Calculated properties

* InGaZnO4 (amorphous, low density, 5.53 g/cm³), O atom (bonded to 1 In and 2 Ga at 1.85 to 2.19 Å), defect-free, melt-quenched sample 5: r²SCAN with semicore states (remark: such values missed their lab check; a learned potential made the glass) C_Q(¹⁷O) 5.30 MHz